We ran r2SCAN ΔSCF on r2SCAN+rVV10 geometries on a Br atom (bonded to O and Zr of the surface) of reacted Br2 (split into Br (on Zr) and Br (on O and Zr)) on clean (-111) face of ZrO2 in the monoclinic phase (coverage 0.75 per nm²) (remark: not checked against measurements; other products may be lower) and found that its initial-state part of the Br 3d5/2 XPS chemical shift relative to bromine bonded to one neighboring bromine in Br2 vapor is 0.33 eV.